Calculated properties

## alpha-Al₂O₃ [R3̄c], Nᵢ, +2 charge state, S = 1/2, symmetry close to C1
HSE06 results
remark: a lower, rearranged state exists
spin population summed over all Al atoms: 0.03 electrons
spin population summed over all N atoms: 0.68 electrons
spin population summed over all O atoms: 0.29 electrons

## wurtzite AlN [P6₃mc], Cᵢ, q = 0, S = 1, approx. Cs point group
r²SCAN on HSE06 geometries results
remark: the ground state is unsure
spin population summed over all Al atoms: 0.30 electrons
spin population summed over all C atoms: 0.80 electrons
spin population summed over all N atoms: 0.90 electrons